{"formula": "alpha-CoNaO2", "xc": "r2SCAN+U", "largest ωLO among the polar modes [cm-1]": 680}
{"formula": "Ag2MnSiS4", "sg": "I-42m", "xc": "r2SCAN and HSE06", "largest ωLO among the polar modes [cm-1]": 527}
{"formula": "intermetallic LaMg3Bi3", "sg": "R-3, #148", "xc": "r2SCAN and r2SCAN+rVV10", "largest ωLO among the polar modes [cm-1]": 241}
{"formula": "CuNi2O6Te", "sg": "P1, #1", "xc": "r2SCAN+U and HSE06", "largest ωLO among the polar modes [cm-1]": 730}
{"formula": "O2TeY2", "sg": "I4/mmm, #139", "xc": "r2SCAN", "largest ωLO among the polar modes [cm-1]": 566}
{"formula": "La3AlTe6 (lanthanum aluminum telluride)", "sg": "Cmc21, #36", "xc": "r2SCAN and r2SCAN+rVV10", "largest ωLO among the polar modes [cm-1]": 326}
{"formula": "FO3Re", "sg": "P2/c, #13", "xc": "r2SCAN and r2SCAN+rVV10", "largest ωLO among the polar modes [cm-1]": 1065}
{"formula": "YAgMgF6 (yttrium silver magnesium fluoride)", "sg": "P42nm, #102", "xc": "r2SCAN", "largest ωLO among the polar modes [cm-1]": 545}